Calculated properties

ωB97M-V//r2SCAN+rVV10 predicts that tetrakis(dimethylamido)hafnium adsorbed on a full inhibitor layer of trimethoxy(phenyl)silane (bound by SiPh(OMe)3 + H* → SiC8H11O2* + CH4O; 2.1 per nm²), less one molecule per cell, on amorphous SiO2 with 4.1 OH per nm² (1.45 nm² cell) (remark: not checked against measurements; one patch of a glass that a learned potential made; the reference layer relaxed to a lower form; the slab has a lower form) has a molecular ΔE_ads (negative for binding) of -1.12 eV.
rev-vdW-DF2//r2SCAN+rVV10 gives MoCl5 adsorbed on a full inhibitor layer of acetic acid (bound by AcOH + NH2* → C2H3O2* + NH3; 4.3 per nm²) on amorphous Si3N4 with 4.3 NH2 and 4.3 NH per nm² (1.16 nm² cell) (remark: not checked against measurements; one patch of a glass that a learned potential made; the slab has a lower form) a molecular ΔE_ads (negative for binding) of -0.73 eV.
r2SCAN+rVV10 gives (cyclopentadienyl)tris(dimethylamido)hafnium adsorbed on a full inhibitor layer of (dimethylamino)trimethylsilane (bound by SiMe3(NMe2) → SiC5H14N* + ½ H2; 1.9 per nm²), less one molecule per cell, on bare Ru(0001) slab (in-plane cell area 1.57 nm²) (remark: not checked against measurements) a molecular ΔE_ads (negative for binding) of -2.29 eV.
rev-vdW-DF2//r2SCAN+rVV10 predicts that bis(cyclopentadienyl)dimethylhafnium adsorbed on a full inhibitor layer of butylphosphonic acid (bound by BuPO3H2 → PC4H10O3* + ½ H2; 5.4 per nm²), less one molecule per cell, on bare W(110) slab (in-plane cell area 1.48 nm²) (remark: not checked against measurements; its electronic state is in doubt; the reference layer relaxed to a lower form) has a molecular ΔE_ads (negative for binding) of -0.46 eV.